Simulation summary

Compound & Case & Functional & Remark & Cu-O distance in the transition state (breaking bond) [Å] & Magnitude of the transition state's imaginary frequency (rigid slab) [cm-1] & Net Bader charge on the adsorbate in the transition state [e] & Zero-point correction to the forward barrier [eV] \\
\hline
reaction Cu(P(CH3)3)(acac)* → Cu(P(CH3)3)* + acac* on Al-terminated θ-CuAl2(001) precovered with 16.4 H per nm² & 1.83 nm² cell, acac: acetylacetonate & rev-vdW-DF2 & the surface itself rearranges; the layer rearranges into a higher form than its reference, and a lower one may exist; may include a further rebuilding of the surface; further bonds break past the saddle & 2.42 & 203 & -2.31 & -0.05 \\